## rhombohedral ScBiO$_{3}$ (R3c)
PBE results
formation energy from the elements: -2.37 eV atom⁻¹

## Nb2C (Fd-3m)
PET-OMAD-S (machine-learned potential) results
formation energy from the elements: -0.49 eV atom⁻¹
expt.: Nb2C (α, orthorhombic): formation enthalpy -186.3 kJ/mol